Calculated properties

With PBEsol ΔSCF on r2SCAN+rVV10 geometries, we obtain for a surface Hf atom (bonded to 4 O, and to Cl of the adsorbate; 0.8 Å below the adsorbate-free surface's top heavy atom) beside reacted HCl (split into Cl (on Hf) and H (on O)) on bare monoclinic HfO2(001) (coverage 0.95 per nm²) (remark: its lab check passed, but had no case like this; the surface is metastable, as it has a lower form; its calibration, in a metal, may not carry over; other products may be lower; less sure for a transition metal in a compound) a core-level Hf 4f7/2 binding energy (from the vacuum level of the adsorbate-free surface, calibrated to one measured line) of 21.74 eV.
With r2SCAN ΔSCF on r2SCAN+rVV10 geometries, we obtain for a Hf atom (in C6H20HfN3O3Sn; bonded to 3 O and N, and to 2 O of the surface) of the adsorbed product of the step Hf-O-H* + Sn(NMe2)4 → Hf-O-Sn(NMe2)3* + HNMe2 (earlier: HfCl4 binds at O-H and loses Cl as HCl, then H2O replaces the grafted group's Cl with OH, releasing HCl (three times)) on α-cristobalite SiO2 (101) with silanol number αOH = 4.9 nm⁻² (single silanols) (at a coverage of 0.61/nm²) (remark: its lab check passed, but had no case like this; its calibration, in a metal, may not carry over; the product may have lower forms; less sure for a transition metal in a compound) a core-level Hf 4f7/2 binding energy (from the vacuum level of the adsorbate-free surface, calibrated to one measured line) of 22.27 eV.